Simulation summary

* Mo3 cluster on a (0001)-oriented α-Al2O3 substrate fluorinated to a surface density of 15.3 bridging F/nm², most stable horizontal arrangement: r²SCAN+rVV10 (remark: the flat form isn't level) shortest Mo-Mo distance within the cluster 2.11 Å, shortest distance to a surface F atom 2.60 Å, net Bader charge on the cluster 0.10 e, net Hirshfeld spin moment on the cluster 2.0 μB, adhesion energy against the free cluster frozen in this shape (positive if bound) 0.43 eV
* 2-atom molybdenum nucleus on the clean RuO2(110) surface, minimum-energy piled-up or vertical arrangement: GGA-PBEsol (remark: the slab's magnetism may be an artefact) shortest Mo-Mo distance within the cluster 2.08 Å, shortest distance to a surface O atom 1.94 Å, net Bader charge on the cluster 1.20 e, net Hirshfeld spin moment on the cluster 2.5 μB, adhesion energy against the free cluster frozen in this shape (positive if bound) 3.56 eV